crystal & symmetry & method & result \\
\hline
Sc2Ta3Hg2C4 & R-3m & DFT (r2SCAN) & incompressibility 156 GPa \\
Au$_{4}$Sb$_{4}$P$_{8}$IF$_{47}$ & P1, triclinic & HSE06+D3 & theoretical energy gap 4.1 eV \\